DFT results

r2SCAN meta-GGA predicts that Y3RhIr2InSn2 [Amm2] has an electric field gradient (EFG) V$_{zz}$ at rhodium nuclei of 7.12 ×10²¹ V/m², an asymmetry parameter of the electric field gradient at Rh of 0.19, an electric field gradient (EFG) V$_{zz}$ at indium nuclei of 2.18 ×10²¹ V/m², an asymmetry parameter of the electric field gradient at In of 0.89, a magnitude of the In quadrupole coupling constant of 40.7 MHz and an In NQR frequency ν$_{NQR}$ (highest line) of 6.33 MHz.
r2SCAN+rVV10 gives ZrSeCl [Pmmn] a number of electrons in occupied 4d states per Zr atom of 2.9, a number of electrons in occupied 4p states per Se atom of 4.4, an occupied Se 4p band center relative to the Fermi level of -4.15 eV, a number of electrons in occupied 3p states per Cl atom of 5.4 and an occupied Cl 3p band center relative to the Fermi level of -4.79 eV.
r2SCAN meta-GGA gives NbRu$_3$ [I4/mmm, tetragonal] a worst-axis ρ$_{0λ}$ of 5.83 ×10⁻¹⁶ Ω m².
r2SCAN meta-GGA predicts that CaPt$_2$Zn [R-3m, rhombohedral] has a DOS at E$_F$ with SOC of 0.34 per eV per atom and a cohesive energy E$_c$ including the spin-orbit interaction of 4.35 eV atom⁻¹.
r2SCAN meta-GGA gives CaSi$_7$N$_{10}$ [Pc, monoclinic] a mean Ca Bader volume of 15.7 Å3, a mean Si Bader volume of 3.2 Å3 and a mean N Bader volume of 17.5 Å3.
r2SCAN meta-GGA gives ZnTaO$_3$ [P-1, triclinic] an electric field gradient (EFG) V$_{zz}$ at zinc nuclei of 14.0 ×10²¹ V/m², an asymmetry parameter of the electric field gradient at Zn of 0.90, a magnitude of the Zn quadrupole coupling constant of 41.4 MHz, a Zn NQR frequency ν$_{NQR}$ (highest line) of 11.1 MHz, an electric field gradient (EFG) V$_{zz}$ at tantalum nuclei of -34.6 ×10²¹ V/m² and an asymmetry parameter of the electric field gradient at Ta of 0.10.
r2SCAN meta-GGA gives YbRh$_2$Si$_2$ (ytterbium dirhodium disilicide) [I4/mmm, tetragonal] a free-carrier plasma frequency of 3.99 eV, a root-mean-square Fermi velocity of 3.72 ×10⁵ m/s, a resistivity–mean free path product (ρλ) of 14.8 ×10⁻¹⁶ Ω m², a lowest free-carrier plasma energy of 3.53 eV, a maximum plasma frequency of 4.78 eV and a best-axis ρλ of 10.9 ×10⁻¹⁶ Ω m².
r2SCAN meta-GGA gives La2Rh3PtSn4 [P-4m2] (remark: elastically unstable) a crystal density of 9.45 g/cc.